compound  space group  theory  remark  bulk modulus [GPa]
GaAgHf  #187  SevenNet-0 (machine-learned potential)  -  109
GaW$_{4}$Ge  #123  MACE-MPA-0 (machine-learned potential)  -  261
BaSr7Pb16  Pm  PET-OMat-S (machine-learned potential)  -  27
hR24-WB3  R-3m  hybrid DFT (HSE06)  -  309
ZnAuHfMg  #216  PBEsol+SOC  -  118
Al$_{2}$CuNi  #160  DFT-PBEsol  -  138
TlCaSCl  #160  rVV10  -  29
CdCa$_{2}$O$_{3}$  #71  DFT-PBEsol  -  123
Sr4BaS5  I4/mmm  PET-MAD-S 1.6 (machine-learned potential)  -  51
Hg$_{7}$Se$_{3}$Te$_{4}$  #160  Stillinger-Weber (force field)  -  46
TlCaSbBr$_{5}$Cl  #1  DFT-PBEsol  -  15
K2NbRuO6  P4/mmm  DFT-PBEsol  doubtful  191
SrAgPtSi2  I-4m2  DFT-PBEsol  -  105
ordered Hf$_{0.5}$Ti$_{0.5}$Cu$_{2}$In  #123  hybrid DFT (HSE06)  -  126
AlInCuLiTe$_{4}$  #82  HSE12  -  38
Ga$_{2}$YLa  #123  HISS  -  63
Pb4CdTe5  I4/m  DFT-PBEsol  -  46
TiZn2Ir  P4/mmm  DFT-PBEsol  -  173
ZnCaLi$_{2}$Sb$_{2}$  #115  PET-OMat-S (machine-learned potential)  -  34
TaTi2AlB  P4/mmm  hybrid DFT (HSE06)  -  164
K$_{2}$TeBr$_{4}$I$_{2}$  #87  PET-MAD-S 1.6 (machine-learned potential)  -  12
NiRuSc$_{2}$  #123  SevenNet-0 (machine-learned potential)  -  122
PtSn$_{2}$S$_{3}$Te$_{3}$  #156  rVV10  -  36
BaSrMg4In2Ga2  Amm2  hybrid DFT (HSE06)  -  38